r2SCAN run on tetragonal RhPt6Cu (P4/mmm) finished: real relative permittivity (n² − k²) at 633 nm = -22, ε2 at 633 nm = 26